We ran r2SCAN on Cu10Ge3 [No. 173] and found that its Cu–Cu nearest-neighbor distance is 2.44 Å and its NN Cu–Ge separation is 2.46 Å.

We ran r2SCAN on Sc5Mg4Zn2 [No. 55] and found that its principal EFG component Vzz at the Zn site is 2.71 ×10²¹ V/m², its Zn quadrupolar asymmetry parameter ηQ is 0.56, its Zn quadrupolar coupling constant CQ (absolute value) is 8.01 MHz and its highest pure quadrupole resonance frequency of zinc is 2.28 MHz.